compound, system, theory, remark, "distance from the Sn atom to its nearest neighbour, O (charge -2) [Å]", displacement of the Sn atom from the lattice site (charge -2) [Å]
zircon (ZrSiO₄), Sn replacing Si (SnSi), HSE06, this charge state isn't settled, 2.05, 0.63